Cu incorporated on the Hf sublattice in monoclinic hafnium oxide [P21/c, no. 14] (total magnetic moment 1 μB for q = -2 and 0 μB for q = -3) was studied in DD-r2SCAN (remark: such barriers missed their lab check, and real ones can be far lower), where its classical capture barrier from the configuration-coordinate curves (electron capture at charge -2) equals 0.05 eV and its Marcus capture barrier (electron capture at charge -2) equals 0.05 eV.
Au in an interstitial position in β-silicon nitride [P63/m, no. 176] (total magnetic moment 1 μB for q = -2 and 0 μB for q = -3) was studied in hybrid DFT (HSE06) (remark: one charge is never the lowest (negative U); such barriers missed their lab check, and real ones can be far lower), where its classical capture barrier from the configuration-coordinate curves (electron capture at charge -2) equals 0.03 eV and its Marcus capture barrier (electron capture at charge -2) equals 0.02 eV.
Mo in an interstitial position in 4H-silicon carbide (total magnetic moment 2 μB for q = +2 and 1 μB for q = +1) was studied in HISS (remark: the spin is unsure; the carrier changes its orbital on the way; from an extrapolated curve; such barriers missed their lab check, and real ones can be far lower), where its classical capture barrier from the configuration-coordinate curves (hole capture at charge +1) equals 0.55 eV.
A substitutional Mo atom in silicon-I (total magnetic moment 2 μB for q = 0 and 1 μB for q = -1) was studied in HISS (remark: one charge would lose its carrier to a band; such barriers missed their lab check, and real ones can be far lower), where its classical capture barrier from the configuration-coordinate curves (electron capture at charge 0) equals 0.03 eV and its Marcus capture barrier (electron capture at charge 0) equals 0.03 eV.
Within DFT (r2SCAN), Se incorporated on the O sublattice in IGZO [P2/m, no. 10] (ordered cation arrangement, at the O site with 1 Ga and 3 In nearest neighbours, mean distance 2.15 Å, net magnetization 1 μB in charge state +3 and 0 μB in charge state +2, metastable structure in charge state +2) (remark: it has rearranged away from the named sites; one charge is never the lowest (negative U); an unsure charge correction; one vibration describes it poorly; one charge would lose its carrier to a band; from an extrapolated curve; such barriers missed their lab check, and real ones can be far lower) is found to have a classical capture barrier from the configuration-coordinate curves (electron capture at charge +3) of 0.09 eV, a Marcus capture barrier (electron capture at charge +3) of 0.20 eV, a classical capture barrier from the configuration-coordinate curves (hole capture at charge +2) of 0.52 eV and a Marcus capture barrier (hole capture at charge +2) of 0.50 eV.
Ir incorporated on the Ga sublattice in wurtzite gallium nitride (total magnetic moment 2 μB for q = 0 and 3 μB for q = -1) was studied in HISS (remark: from an extrapolated curve; such barriers missed their lab check, and real ones can be far lower), where its classical capture barrier from the configuration-coordinate curves (hole capture at charge -1) equals 1.50 eV.